Simulation summary

With r2SCAN with HSE06's shift, we obtain for amorphous silicon boron germanium lithium oxide (B/(Si+B+Ge+Li) = 0.25, Ge/(Si+B+Ge+Li) = 0.1, Li/(Si+B+Ge+Li) = 0.09) (remark: a learned potential made the glass) a calculated optical band gap (Tauc) of 6.44 eV and an optical constant n at 633 nm of 1.499.
With r2SCAN with HSE06's shift, we obtain for amorphous Hf45Ti24Y23Al8 oxide (remark: a learned potential made the glass) a calculated optical band gap (Tauc) of 4.40 eV and an optical constant n at 633 nm of 2.102.
Calculations on amorphous Si62Al22Ca16 oxide with r2SCAN with HSE06's shift (remark: a learned potential made the glass) yield a calculated optical band gap (Tauc) of 6.88 eV and an optical constant n at 633 nm of 1.557.
With r2SCAN with HSE06's shift, we obtain for amorphous hafnium silicon niobium oxide (Si/(Hf+Si+Nb) = 0.28, Nb/(Hf+Si+Nb) = 0.2) (remark: a learned potential made the glass) a calculated optical band gap (Tauc) of 4.60 eV and an optical constant n at 633 nm of 1.893.